First-principles data

Within TASK, near-interface V_N, Si3N4 on the polar faces of GaN (6.0 Å into the GaN from interface 2 (N-face (000-1) GaN against Si3N4), site bonded to 4 Ga) (remark: one site in one model; the same calculation in HSE06 missed its lab check) is found to have a transition level above valence band of GaN (+1/0) of 2.63 eV and a transition level above valence band of GaN (0/-1) of 2.63 eV. an interstitial H atom near the interface of Al2O3 with GaN(0001) (Al2O3/GaN(000-1) (N face) interface 2, 3.5 Å into the GaN, 1 N bonded at q = +1, 3 Ga bonded at q = -1) was studied in r²SCAN (remark: one site in one model; one charge is only metastable; its depth differs with its charge; the same calculation in HSE06 missed its lab check), where its transition level above valence band of GaN (+1/-1) equals 2.39 eV. Within HISS, near-interface V_O, SiO2 on the polar faces of GaN (SiO2/GaN interface #1 (Ga-polar, (0001)), 5.8 Å on the amorphous SiO2 side, bonded to 2 Si) (remark: one site in one model; a metastable level in HSE06; includes a wider rearrangement of the stack; not converged with the cell's size; the same calculation in HSE06 missed its lab check) is found to have a transition level above valence band of GaN (+2/+1) of 3.71 eV and a transition level above valence band of GaN (+1/0) of 1.83 eV. interstitial H in the near-interface region of a pseudomorphic Al0.25Ga0.75N/GaN(0001) heterostructure (5.2 Å into the Al0.25Ga0.75N from interface 2, the N face, (000-1), of GaN against Al0.25Ga0.75N, bonded to 1 Ga + 1 N at charge +1, bonded to 3 Ga at charge -1) was studied in r²SCAN (remark: one site in one model; the same calculation in HSE06 missed its lab check), where its transition level above valence band of GaN (+1/-1) equals 2.14 eV.